When orthorhombic MgTiAg₄ (space group Cmmm) is calculated with HSE06, the computed electronic band gap is 0.00 eV.